Computed values

| Compound | Space group | Case | Method | Remark | E_vac − E_VBM [eV] |
|---|---|---|---|---|---|
| Pb₂CdSeTe₂ (100) | C2/m | 13.0 Å film | TM | - | 4.69 |
| Pb₄SnSe₂Te₃ (100) | Imm2 | 8.9 Å film | r2SCAN+rVV10 | - | 4.79 |
| CdHg₂ZnS₄ (112̄0) | P3m1 | 10.1 Å film | GGA-PBEsol | - | 5.75 |
| LaVNiP₂ (100) | I4̄m2 | 7.6 Å film | r2SCAN+rVV10 | - | 3.93 |
| BaAl₂S₄ (100) | P4/nbm | 3.8 Å film | HSE | - | 6.51 |
| Ga5As4Sb | I-4m2 | (100) surface, 6.1 Å film | HISS | - | 5.30 |
| NiTaO₄ (100) | I4₁md | 9.8 Å film | HISS | - | 9.12 |
| MnTa₂F₁₂ | - | neutral F-site vacancy (V_{F}) (site 6 of 6) in a sheet, 30-atom cell | r2SCAN+rVV10 | - | 5.77 |
| KCrOsO₆ (112̄0) | P312 | 7.6 Å film | HSE | not the ground state; doubtful: this k-mesh is coarse for a metal | 6.51 |
| Ga₅N₂PAs₂ (112̄0) | R3m | 3.6 Å film | HSE | - | 6.07 |
| SnHgSe₂ | R3m | two-dimensional structure, 1 layer | LDA | doubtful | 5.04 |
| Sr₂SiO₄ (110) | P2₁/m | 7.7 Å film | GGA-PBEsol | - | 3.82 |
| InNbO₃ | R3̄ | two-dimensional structure, 4 layers | HSE | - | 4.27 |
| ZnMoO4 | P2/c | (001) surface, 4.9 Å film | r²SCAN | - | 8.14 |
| KAg₂SbSe₄ (100) | I4̄2m | 14.0 Å film | GGA-PBEsol | - | 4.61 |
| β-NaN₃ (101̄0) | - | 10.5 Å film | HSE | - | 4.87 |
| ordered Mg₀.₅Cd₀.₅S (100) | P4̄m2 | 18.3 Å film | GGA-PBEsol | - | 6.14 |
| CaYIr | - | (110) film, about 7 Å thick | r²SCAN | - | 3.11 |
| HfGeO₄ (100) | P4̄2₁m | 9.2 Å film | TASK | - | 7.66 |
| KTlCl₂ (110) | Fm3̄m | 5.3 Å film | WC | - | 5.62 |
| CdAs₂ (100) | Pna2₁ | 10.3 Å film | HISS | - | 5.11 |
| HfSeTe (001) | F4̄3m | 10.9 Å film | MS-PBEl | - | 5.12 |
| Ga₃AlPSb₃ (112̄0) | P3m1 | 8.4 Å film | HISS+SOC | doubtful: this k-mesh is coarse for a metal | 5.29 |
| MgSeO₃ (100) | Pnma | 11.8 Å film | TASK | - | 6.81 |
| BaMgAsF | - | thin film exposing the (100) face, about 11 Å thick (on the ordered crystal's own axes), with P for the outermost As | HSE | - | 4.03 |
| Pb₂SnSe₃ (010) | Cmmm | 9.1 Å film | HSE | - | 4.36 |
| Cs2CaCdI6 | P-3m1 | (10-10) surface, 21.4 Å film | TASK | - | 5.87 |
| MnSn2O2Cl2 | - | sheet | HSE12 | - | 6.65 |
| SrCaTi2O6 | I-42m | (100) surface, 8.1 Å film | vdW-DF2 | - | 6.30 |
| ordered HgSe₀.₅Te₀.₅ (100) | Pmn2₁ | 13.4 Å film | PBEsol+D3 | - | 5.01 |
| Hg3ZnS4 | Cm | (010) surface, 4.0 Å film | HSE | - | 6.23 |
| InS | R-3m | sheet, 1 layer | LDA | - | 6.48 |